AtBr$_{2}$Cl (No. 36) was studied in HSE06+D3(BJ), where its formation energy per atom equals -0.46 eV atom⁻¹.
CrRh4CuGa2 (P4/mmm) was studied in PBEsol, where its density of states N(E) averaged over approximately E$_{F}$ ± 0.4 eV equals 0.678 states/eV per atom and its maximum site-projected spin moment equals 2.337 Bohr magnetons.
Within HSE06, neutral Co$_{Ni}$ in Co$_{5}$Ni$_{2}$Al$_{7}$ (No. 12) (28-atom supercell, elemental reference states) (remark: doubtful: it includes the strain energy of another functional's geometry) is found to have a formation energy E$_{f}$ of 0.89 eV.
Ga$_{7}$P$_{2}$As$_{4}$Sb (No. 160) was studied in HISS, where its calculated largest E$_{g}$ near the Fermi energy equals 0.854 eV and its calculated E$_{gap}$ (HOMO-LUMO) equals 0.854 eV.
Within HISS+SOC, ZrPdGe (No. 62) is found to have a calculated band gap of 0.00 eV.
the (001) Ca$_{2}$ScO$_{3}$ surface (No. 71) (slab thickness = 9.9 Å) was studied in HSE06, where its WF equals 3.43 eV.
the (110) Sc$_{2}$RuNi surface (No. 225) (slab thickness = 8.9 Å) was studied in PET-OMat-S (machine-learned potential), where its surface energy per unit area equals 1.56 J m⁻².
La$_{2}$Rh$_{2}$Au (No. 65) was studied in r2SCAN+SOC (remark: doubtful: it includes the strain energy of another functional's geometry), where its formation energy per atom equals -0.80 eV atom⁻¹.
PtNi3Al6 (P3m1) was studied in PBEsol+DMFT, where its largest persistent d-electron local moment in the paramagnet equals 0.019 Bohr magnetons, its largest instantaneous d-shell magnetic moment equals 0.948 Bohr magnetons and its quasiparticle mass enhancement equals 1.082.
Within HSE06, the (101) PtTe surface (No. 131) (slab thickness = 3.4 Å) (remark: doubtful) is found to have a density of states N(E) averaged over approximately E$_{F}$ ± 0.2 eV of 0.369 states/eV per atom.
Within HSE06, Mo$_{Zr}$ (5-fold site) in Zr$_{4}$N$_{3}$ (No. 2) (1 in every 16 substituted) (remark: doubtful: it includes the strain energy of another functional's geometry) is found to have a substitution energy of 3.21 eV.
Within PET-OMAD-S+D3(BJ) (machine-learned potential), Al3In3PAs5 (P1) is found to have a B$_{0}$ of 67 GPa.
Within AM05, the (001) Au$_{3}$Sn$_{2}$Ge$_{2}$ surface (No. 12) (slab thickness = 12.5 Å) is found to have a calculated band gap of 0.00 eV.
A 2D form of tolbachite (copper(II) chloride) (2 monolayers) was studied in LDA, where its VBM depth below vacuum equals 6.85 eV.
AgHg$_{2}$AlTe$_{4}$ (No. 121) was studied in mTASK, where its m$_{h}$* (harmonic average over directions) equals 0.263 m_e.
Sn$_{2}$Si$_{4}$CGe$_{5}$ (No. 146) was studied in HSE06 (remark: doubtful: it includes the strain energy of another functional's geometry), where its formation energy per atom equals 0.25 eV atom⁻¹.